r2SCAN+D4 predicts that LaBiAl$_{2}$O$_{6}$ (space group R3) ((0001) plane strained biaxially by +3%) (remark: without LO-TO splitting) has an ω$_{max}$(Γ) of 706 cm-1.

PET-OMat-S (machine-learned potential) predicts that Li$_{4}$CdN$_{2}$ (space group R$\bar{3}$m) (remark: without LO-TO splitting) has an ω$_{max}$(Γ) of 609 cm-1.